Computed values

Task: estimate the PBEsol on r2SCAN+rVV10 geometries result for a shorted capacitor of wurtzite Al0.67Sc0.33N (0001) on Pt(111) and under Zr-ended ZrN(111) (8 cation planes thick, ordered alloy with zigzag chains of the rarer cation, fcc Pt and rock-salt ZrN strained to fit the film, abrupt single-domain model, at the top electrode) (remark: the same calculation in r2SCAN+rVV10 missed its lab check; a band edge may be pinned at the Fermi level; includes any change in the interface's bonding).
Answer: switching-induced shift of the electron injection barrier (P away from minus toward the electrode) 0.56 eV

Task: estimate the r2SCAN+rVV10 result for an orthorhombic (Pca2_1) Hf$_{0.5}$Zr$_{0.5}$O$_{2}$(111) ferroelectric capacitor with Ru(0001) electrodes at zero bias (6 cation planes thick, ordered alloy, hcp Ru strained to fit the film, abrupt single-domain model, polarization counted from cubic fluorite, with Zn in place of all the outermost cations and 1 O removed for each outermost cation at its top interface, at the top electrode) (remark: this method missed its lab check; includes any change in the interface's bonding).
Answer: switching-induced shift of the electron injection barrier (P away from minus toward the electrode) 0.35 eV and eff. screening length 0.050 Å

Task: estimate the r2SCAN+rVV10 result for a shorted capacitor of polar (Pca21) ZrO2 (001) between Mo(110) electrodes (10 cation planes thick, bcc Mo strained to fit the film, abrupt single-domain model, polarization counted from cubic fluorite) (remark: this method missed its lab check; includes any change in the interface's bonding).
Answer: switching-induced shift of the electron injection barrier (P away from minus toward the electrode) 0.03 eV and eff. screening length 0.003 Å

Q: What does TASK on r2SCAN+rVV10 geometries give for an orthorhombic (Pca2_1) ZrO$_{2}$(111) ferroelectric capacitor with Ru(0001) electrodes at zero bias (6 cation planes thick, hcp Ru strained to fit the film, abrupt single-domain model, polarization counted from cubic fluorite, with 1/2 H added for each outermost cation at its top interface, at the top electrode) (remark: the same calculation in r2SCAN+rVV10 missed its lab check; includes any change in the interface's bonding)?
A: The switching-induced shift of the electron injection barrier (P away from minus toward the electrode) is 0.03 eV.

Task: estimate the LDA on r2SCAN+rVV10 geometries result for an orthorhombic (Pca2_1) Hf$_{0.5}$Zr$_{0.5}$O$_{2}$(001) ferroelectric capacitor with Mo(110) electrodes at zero bias (8 cation planes thick, ordered alloy, bcc Mo strained to fit the film, abrupt single-domain model, polarization counted from cubic fluorite, with 1/6 O added for each outermost cation at its top interface, at the bottom electrode) (remark: the same calculation in r2SCAN+rVV10 missed its lab check; includes any change in the interface's bonding).
Answer: switching-induced shift of the electron injection barrier (P away from minus toward the electrode) -0.03 eV

Q: What does LDA on r2SCAN+rVV10 geometries give for a short-circuited Pt(111)/wurtzite Al$_{0.67}$Sc$_{0.33}$N(0001)/Pt(111) capacitor (8 cation planes thick, ordered alloy with zigzag chains of the rarer cation, fcc Pt strained to fit the film, abrupt single-domain model, with Nb in place of the metal of the electrode's first plane at its top interface, at the bottom electrode) (remark: the same calculation in r2SCAN+rVV10 missed its lab check; an electrode reconstructed; includes any change in the interface's bonding)?
A: The switching-induced shift of the electron injection barrier (P away from minus toward the electrode) is -0.40 eV.

Task: estimate the PBEsol on r2SCAN+rVV10 geometries result for an orthorhombic (Pca2_1) HfO$_{2}$(111) ferroelectric capacitor with Ru(0001) electrodes at zero bias (6 cation planes thick, hcp Ru strained to fit the film, abrupt single-domain model, polarization counted from cubic fluorite, with 1/2 O removed for each outermost cation at its top interface, at the bottom electrode) (remark: the same calculation in r2SCAN+rVV10 missed its lab check; includes any change in the interface's bonding).
Answer: switching-induced shift of the electron injection barrier (P away from minus toward the electrode) -0.28 eV

Q: What does TASK on r2SCAN+rVV10 geometries give for an orthorhombic (Pca2_1) Hf$_{0.5}$Zr$_{0.5}$O$_{2}$(001) ferroelectric capacitor with W(110) electrodes at zero bias (8 cation planes thick, ordered alloy, bcc W strained to fit the film, abrupt single-domain model, polarization counted from cubic fluorite, with Mo in place of the metal of the electrode's first plane at its top interface, at the bottom electrode) (remark: the same calculation in r2SCAN+rVV10 missed its lab check; includes any change in the interface's bonding)?
A: The switching-induced shift of the electron injection barrier (P away from minus toward the electrode) is -0.57 eV.

Q: What does PBEsol on r2SCAN+rVV10 geometries give for a short-circuited NbN(111)/Hf$_{0.5}$Zr$_{0.5}$O$_{2}$(001)/NbN(111) capacitor with a polar Pca2_1 film and N-terminated electrodes (d = 8 cation planes, ordered cation sublattice, B1-phase NbN strained to be commensurate with the film, one domain, abrupt junctions, P referred to the cubic fluorite parent phase) (remark: the same calculation in r2SCAN+rVV10 missed its lab check; an electrode reconstructed; includes any change in the interface's bonding)?
A: The switching-induced shift of the electron injection barrier (P away from minus toward the electrode) is -1.65 eV.

Task: estimate the TASK on r2SCAN+rVV10 geometries result for a short-circuited Mo(110)/wurtzite Al$_{0.67}$Sc$_{0.33}$N(0001)/Mo(110) capacitor (8 cation planes thick, ordered alloy with zigzag chains of the rarer cation, at -2% biaxial strain, bcc Mo strained to fit the film, abrupt single-domain model) (remark: the same calculation in r2SCAN+rVV10 missed its lab check; the electrode is strained by up to 6.3%; includes any change in the interface's bonding).
Answer: switching-induced shift of the electron injection barrier (P away from minus toward the electrode) -0.69 eV

Q: What does PBEsol on r2SCAN+rVV10 geometries give for a short-circuited TiN(111)/Hf$_{0.5}$Zr$_{0.5}$O$_{2}$(001)/TiN(111) capacitor with a polar Pca2_1 film and Ti-terminated electrodes (8 cation planes thick, ordered alloy, rock-salt TiN strained to fit the film, abrupt single-domain model, polarization counted from cubic fluorite, with Ta in place of the metal of the electrode's first plane at its top interface, at the bottom electrode) (remark: the same calculation in r2SCAN+rVV10 missed its lab check; includes any change in the interface's bonding)?
A: The switching-induced shift of the electron injection barrier (P away from minus toward the electrode) is 0.46 eV.

Task: estimate the r2SCAN+rVV10 result for a shorted capacitor of wurtzite Al0.67Sc0.33N (0001) on Mo(110) and under W(110) (8 cation planes thick, ordered alloy with zigzag chains of the rarer cation, bcc Mo and bcc W strained to fit the film, abrupt single-domain model, at the top electrode) (remark: this method missed its lab check; includes any change in the interface's bonding).
Answer: switching-induced shift of the electron injection barrier (P away from minus toward the electrode) -0.55 eV and eff. screening length -0.022 Å

Q: What does TASK on r2SCAN+rVV10 geometries give for a shorted capacitor of polar (Pca21) Hf0.5Zr0.5O2 (001) between RuAl(110) electrodes (8 cation planes thick, ordered alloy, CsCl-type RuAl strained to fit the film, abrupt single-domain model, polarization counted from cubic fluorite, with 1/2 O removed for each outermost cation at its top interface, at the top electrode) (remark: the same calculation in r2SCAN+rVV10 missed its lab check; includes any change in the interface's bonding)?
A: The switching-induced shift of the electron injection barrier (P away from minus toward the electrode) is -0.22 eV.

Q: What does LDA on r2SCAN+rVV10 geometries give for a slab of hexagonal wurtzite Al$_{0.67}$Sc$_{0.33}$N(0001) in contact on both sides with the (0001) surface of short-circuited ruthenium electrodes (8 cation planes thick, ordered alloy with zigzag chains of the rarer cation, hcp Ru strained to fit the film, abrupt single-domain model, with 2/3 N added for each outermost cation at its top interface, at the top electrode) (remark: the same calculation in r2SCAN+rVV10 missed its lab check; includes any change in the interface's bonding)?
A: The switching-induced shift of the electron injection barrier (P away from minus toward the electrode) is 0.25 eV.

Q: What does r2SCAN+rVV10 give for a short-circuited capacitor of tetragonal P4mm PbTiO$_{3}$(001) with O-terminated IrO$_{2}$(110) electrodes (11 cation planes thick, ending in TiO2, rutile IrO2 strained to fit the film, abrupt single-domain model) (remark: this method missed its lab check; an electrode reconstructed; a band edge is near the Fermi level in r2SCAN+rVV10, so carriers may spill into the film; includes any change in the interface's bonding)?
A: The switching-induced shift of the electron injection barrier (P away from minus toward the electrode) is 0.46 eV and the eff. screening length is 0.026 Å.

Task: estimate the PBEsol with a finer k-mesh on r2SCAN+rVV10 geometries result for a RhAl/ZrO$_{2}$/RhAl capacitor (polar Pca2_1 (001) film, (110) electrodes, short-circuited) (sharp-interface monodomain model, 8 cation planes, RhAl (CsCl prototype) strained to the film's in-plane cell, cubic fluorite reference for P) (remark: the same calculation in r2SCAN+rVV10 missed its lab check; includes any change in the interface's bonding).
Answer: switching-induced shift of the electron injection barrier (P away from minus toward the electrode) -0.44 eV